DFT results

r²SCAN shifted to the HSE06 gap predicts that Na$_2$BaP$_2$O$_7$ (No. 155) has a refractive index at long wavelengths of 1.51, an electronic permittivity of 2.27, a refractive index at 589 nm of 1.52, a birefringence at long wavelengths of 0.003, a birefringence at 589 nm of 0.003 and a Abbe number of 68.
r²SCAN+rVV10 shifted to the HSE06 gap gives C$_9$H$_3$FMn$_2$O$_6$ (No. 15) a refractive index at long wavelengths of 1.74, an electronic permittivity of 3.03, a refractive index at 589 nm of 1.78, a birefringence at long wavelengths of 0.294, a birefringence at 589 nm of 0.323 and a Abbe number of 26.
r²SCAN shifted to the HSE06 gap predicts that CuSc5Se8 (F-43m) has a refractive index at long wavelengths of 2.72, an electronic permittivity of 7.39, a refractive index at 589 nm of 3.11, an onset of direct absorption at 1 per μm of 1.95 eV, a theoretical onset above band gap of 0.09 eV and an onset of direct absorption at 10 per μm of 2.82 eV.
r²SCAN shifted to the HSE06 gap gives Na2OsCdH6 (P-3m1) a refractive index at long wavelengths of 1.92, an electronic permittivity of 3.71, a refractive index at 589 nm of 1.98, a birefringence at long wavelengths of 0.317, a birefringence at 589 nm of 0.368 and a Abbe number of 21.
r²SCAN shifted to the HSE06 gap predicts that YWN$_3$ (No. 40) has a refractive index at long wavelengths of 2.57, an electronic permittivity of 6.63, a refractive index at 589 nm of 2.74, a birefringence at long wavelengths of 0.082, a birefringence at 589 nm of 0.096 and an onset of direct absorption at 1 per μm of 2.81 eV.
r²SCAN shifted to the HSE06 gap predicts that RbCuTiSeS2 (P21/m) has a refractive index at long wavelengths of 2.86, an electronic permittivity of 8.16, a refractive index at 589 nm of 3.54, a birefringence at long wavelengths of 0.705, a birefringence at 589 nm of 1.925 and an onset of direct absorption at 1 per μm of 1.16 eV.
r²SCAN+U shifted to the HSE06 gap predicts that Cd$_2$CoNpO$_6$ (No. 14) has a refractive index at long wavelengths of 2.31, an electronic permittivity of 5.32, a refractive index at 589 nm of 2.43, a birefringence at long wavelengths of 0.048, a birefringence at 589 nm of 0.052 and a Abbe number of 12.
r²SCAN+U shifted to the HSE06 gap gives Sm2MnTiO6 (P21/c) a refractive index at long wavelengths of 2.16, an electronic permittivity of 4.68, a refractive index at 589 nm of 2.24, a birefringence at long wavelengths of 0.048, a birefringence at 589 nm of 0.054 and a Abbe number of 18.
r²SCAN+U shifted to the HSE06 gap gives ZnV$_2$O$_4$ (No. 88) a refractive index at long wavelengths of 2.16, an electronic permittivity of 4.67, a refractive index at 589 nm of 2.28, a birefringence at long wavelengths of 0.100, a birefringence at 589 nm of 0.154 and a Abbe number of 9.1.
r²SCAN+rVV10 shifted to the HSE06 gap predicts that RbK2Bi (#225) has a refractive index at long wavelengths of 2.75, an electronic permittivity of 7.58, a refractive index at 589 nm of 3.47, an onset of direct absorption at 1 per μm of 0.87 eV, a theoretical onset above band gap of 0.04 eV and an onset of direct absorption at 10 per μm of 2.08 eV.
r²SCAN+U shifted to the HSE06 gap gives KPbCr$_2$F$_9$ (No. 62) a refractive index at long wavelengths of 1.59, an electronic permittivity of 2.52, a refractive index at 589 nm of 1.60, a birefringence at long wavelengths of 0.016, a birefringence at 589 nm of 0.017 and a Abbe number of 55.
r²SCAN+U+rVV10 shifted to the HSE06 gap gives TlAg$_2$MoCl$_8$ (No. 2) a refractive index at long wavelengths of 2.04, an electronic permittivity of 4.14, a refractive index at 589 nm of 2.16, a birefringence at long wavelengths of 0.129, a birefringence at 589 nm of 0.151 and an onset of direct absorption at 1 per μm of 1.90 eV.
r²SCAN+rVV10 shifted to the HSE06 gap gives SrTeSe$_2$ (No. 6) a refractive index at long wavelengths of 3.02, an electronic permittivity of 9.09, a refractive index at 589 nm of 3.63, a birefringence at long wavelengths of 0.760, a birefringence at 589 nm of 1.384 and an onset of direct absorption at 1 per μm of 1.50 eV.
r²SCAN shifted to the HSE06 gap gives Cs$_2$NaCmF$_6$ (No. 225) a refractive index at long wavelengths of 1.52, an electronic permittivity of 2.31, a refractive index at 589 nm of 1.53, a Abbe number of 81, an onset of direct absorption at 1 per μm of 7.76 eV and a theoretical onset above band gap of 1.26 eV.
r²SCAN+rVV10 shifted to the HSE06 gap predicts that ScBr$_2$Cl (No. 12) has a refractive index at long wavelengths of 1.93, an electronic permittivity of 3.73, a refractive index at 589 nm of 1.99, a birefringence at long wavelengths of 0.075, a birefringence at 589 nm of 0.090 and a Abbe number of 21.
r²SCAN shifted to the HSE06 gap gives calcium metasilicate (No. 11) a refractive index at long wavelengths of 1.63, an electronic permittivity of 2.67, a refractive index at 589 nm of 1.65, a birefringence at long wavelengths of 0.018, a birefringence at 589 nm of 0.019 and a Abbe number of 66. Experimentally, CaSiO3 (wollastonite, P-1) has a refractive index of 1.632 (at 589 nm, single listed value). Experimentally, CaSiO3 (wollastonite, triclinic, P-1) has a size of the birefringence of 0.014 (at 589 nm, natural mineral).
r²SCAN+rVV10 shifted to the HSE06 gap predicts that CsHgAuSe2 (Cmme) has a refractive index at long wavelengths of 2.54, an electronic permittivity of 6.43, a refractive index at 589 nm of 2.85, a birefringence at long wavelengths of 0.075, a birefringence at 589 nm of 0.069 and an onset of direct absorption at 1 per μm of 2.35 eV.
r²SCAN+rVV10 shifted to the HSE06 gap predicts that C$_8$H$_{18}$N$_8$O$_4$S$_2$ (No. 14) has a refractive index at long wavelengths of 1.73, an electronic permittivity of 3.01, a refractive index at 589 nm of 1.77, a birefringence at long wavelengths of 0.240, a birefringence at 589 nm of 0.270 and a Abbe number of 27.
r²SCAN shifted to the HSE06 gap predicts that Sr4O(SeO3)Se2 (Pm) has a refractive index at long wavelengths of 2.07, an electronic permittivity of 4.28, a refractive index at 589 nm of 2.16, a birefringence at long wavelengths of 0.084, a birefringence at 589 nm of 0.104 and a Abbe number of 16.
r²SCAN shifted to the HSE06 gap predicts that Zn4B2O7 (C2) has a refractive index at long wavelengths of 1.66, an electronic permittivity of 2.76, a refractive index at 589 nm of 1.69, a birefringence at long wavelengths of 0.037, a birefringence at 589 nm of 0.040 and a Abbe number of 39.
r²SCAN shifted to the HSE06 gap with spin–orbit coupling predicts that LaBiV2O8 (I-4m2) has a refractive index at long wavelengths of 2.16, an electronic permittivity of 4.65, a refractive index at 589 nm of 2.23, a birefringence at long wavelengths of 0.208, a birefringence at 589 nm of 0.234 and a Abbe number of 21.
r²SCAN shifted to the HSE06 gap predicts that CsRbGa3 (I4/mmm) has a refractive index at long wavelengths of 3.87, an electronic permittivity of 15.0, a refractive index at 589 nm of 4.94, a birefringence at long wavelengths of 0.425, a birefringence at 589 nm of 0.998 and an onset of direct absorption at 1 per μm of 1.10 eV.
r²SCAN shifted to the HSE06 gap gives La$_3$YbO$_4$Se$_3$ (No. 38) a refractive index at long wavelengths of 2.63, an electronic permittivity of 6.91, a refractive index at 589 nm of 1.81, a birefringence at long wavelengths of 0.702, a birefringence at 589 nm of 0.347 and an onset of direct absorption at 1 per μm of 1.78 eV.
r²SCAN shifted to the HSE06 gap predicts that NaSc(BH4)4 (#63) has a refractive index at long wavelengths of 1.61, an electronic permittivity of 2.58, a refractive index at 589 nm of 1.63, a birefringence at long wavelengths of 0.003, a birefringence at 589 nm of 0.003 and a Abbe number of 36.